Q: What does r²SCAN+U, with Eu²⁺ and U = 5 eV give for EuRhIr (space group Imma)?
A: The energy position of the first unoccupied 4f state from r²SCAN+U is 9.0 eV and the energy position of the topmost occupied 4f state from r²SCAN+U is -0.7 eV.

Task: estimate the r²SCAN+U, with Eu²⁺ and U = 5 eV result for Eu2MgPBr3 (space group P-3m1).
Answer: energy position of the first unoccupied 4f state from r²SCAN+U 9.8 eV and energy position of the topmost occupied 4f state from r²SCAN+U -0.5 eV

Q: What does r²SCAN+U, with Eu²⁺ and U = 5 eV give for Eu2HIF2 (space group P3m1)?
A: The energy position of the first unoccupied 4f state from r²SCAN+U is 11.9 eV and the energy position of the topmost occupied 4f state from r²SCAN+U is 1.3 eV.

Task: estimate the r²SCAN+U, with Eu²⁺ and U = 5 eV result for EuPO2N (space group Cmc21).
Answer: energy position of the first unoccupied 4f state from r²SCAN+U 12.3 eV and energy position of the topmost occupied 4f state from r²SCAN+U 1.7 eV

Q: What does r²SCAN+U, with Eu²⁺ and U = 5 eV give for Eu2PO3N (space group P-3m1)?
A: The energy position of the first unoccupied 4f state from r²SCAN+U is 9.6 eV and the energy position of the topmost occupied 4f state from r²SCAN+U is -0.5 eV.

Task: estimate the r²SCAN+U, with Eu²⁺ and U = 5 eV result for Na2EuTa2O7 (space group I4/mmm).
Answer: energy position of the first unoccupied 4f state from r²SCAN+U 12.7 eV and energy position of the topmost occupied 4f state from r²SCAN+U 1.9 eV

Task: estimate the r²SCAN+U, with Ce⁴⁺ and U = 5 eV result for SrCeSc2O6 (space group Pmc21) (U: 5, valence: 4).
Answer: energy position of the first unoccupied 4f state from r²SCAN+U 2.3 eV

Q: What does r²SCAN+U, with Eu²⁺ and U = 5 eV give for europous sulfate (space group I41/amd)?
A: The energy position of the first unoccupied 4f state from r²SCAN+U is 13.4 eV and the energy position of the topmost occupied 4f state from r²SCAN+U is 2.6 eV.